Crystal & Symmetry & System & Theory & Remark & Result \\
\hline
rhombohedral BaCa & R-3m & - & r2SCAN & - & D(E) averaged from about 0.4 eV below to about 0.4 eV above E$_{F}$ 1.401 states/eV per atom \\
tetragonal PdPtGe & P4/nmm & (100)-oriented surface, 3.8 Å thin film & PBEsol & doubtful & D(E) averaged from about 0.2 eV below to about 0.2 eV above E$_{F}$ 0.424 states/eV per atom \\
Sr4CdCuP2As2 & Cm & - & PBEsol & - & E$_{form}$ -0.88 eV/atom \\
monoclinic NiCu$_{3}$ & C2/m & - & LDA & - & D(E) averaged from about 0.4 eV below to about 0.4 eV above E$_{F}$ 0.499 states/eV per atom \\